Calculated properties

We ran N12 on TaNbB4 [Immm] (remark: doubtful: it includes the strain energy of another functional's geometry) and found that its total energy with respect to the P6/mmm-ordered phase is -1.375 meV/atom.